Simulation summary

When monoclinic TiPb₃O₈ [P2/c] is calculated with r²SCAN+rVV10, the crystallographic density Dx is 8.79 g/cm^3, the energy above the lowest-energy combination of other phases is 4 meV/atom and the cohesive energy per atom is 4.70 eV per atom. When triclinic Al₈Ga₈MnCdMg₆O₃₂ [P1] is calculated with PBE0, the crystallographic density Dx is 4.82 g/cm^3 and the energy above the lowest-energy combination of other phases is 22 meV/atom.